* Pb3Zr2SnO9 in Cm: MACE-MPA-0 (machine-learned potential) incompressibility 114 GPa
* Sr2PbO4-type SnCd2O4(110), 9.7 Å thick: r²SCAN ionization potential 5.16 eV
* GaIn4Te3Se2(010) in #160, 8.4 Å thick: r²SCAN work function φ 4.59 eV
* Lu3Al5O12 in Ia-3d, Hf substituting for Lu, 1 in 12: GGA-PBEsol (remark: doubtful: two programs disagree under PBEsol) substitution energy 2.40 eV
* PtV2Se6 in C2/m, neutral V interstitial, 27-atom cell: vdW-DF-cx electronic density of states near the Fermi level (within about 0.4 eV) 0.580 states/eV per atom, electron spin polarization in an energy window around EF 27.28 %, total spin magnetic moment of the cell 9.966 μ_B, largest local magnetic moment (spin contribution) 1.864 μ_B
* Ba7Bi3O2 in I4/mmm, W substituting for Bi (9-fold site), 1 in 6: PET-MAD-S 1.6 (machine-learned potential) substitution energy 8.37 eV
* GaPSe4 in #112, substitutional sulfur on the selenium site, 1/32 substitution: r²SCAN+D3(BJ) cell parameter a 6.090 Å, c 8.893 Å, mean dopant-site bond length (CN = 2) 2.187 Å, relative change in volume per atom -0.302 %
* AlIr3YB in #194: HSE polycrystalline shear wave velocity 2.861 km/s, Debye temperature from elastic wave velocities 384.4 K